Calculated properties

Formula & Symmetry & Theory & Result \\
\hline
Ge2 Mn1 O7 Ra2 & P-421m & r²SCAN+U & absolute local spin moment on Mn including SOC 4.09 μB \\
Cd1 Co1 O6 Te1 & P-31c & r²SCAN+U & absolute local spin moment on Co including SOC 1.01 μB \\
CaCu3Ga2Sb2O12 & Pn-3 & DFT (r2SCAN) & absolute local spin moment on Cu including SOC 0.67 μB; spin contribution to the total magnetic moment with SOC 2.99 μB per formula unit \\
Co1 Ir1 Sb2 & P-3m1 & DFT (r2SCAN) & absolute local spin moment on Co including SOC 0.75 μB \\
Gd3Al4AmO12 & Pm & DFT (r2SCAN) & absolute local spin moment on Gd including SOC 6.84 μB; absolute local spin moment on Am including SOC 5.26 μB; spin contribution to the total magnetic moment with SOC 1.14 μB per formula unit \\
I1 O1 Pu1 & P4/nmm & r²SCAN+rVV10 & absolute local spin moment on Pu including SOC 4.19 μB \\
Cs2 Np2 Se6 Zr1 & C2/m & r²SCAN+rVV10 & absolute local spin moment on Np including SOC 3.54 μB; spin contribution to the total magnetic moment with SOC 7.75 μB per formula unit \\
Bi2PuO4Cl & P4/mmm & DFT (r2SCAN) & absolute local spin moment on Pu including SOC 4.08 μB; spin contribution to the total magnetic moment with SOC 4.54 μB per formula unit \\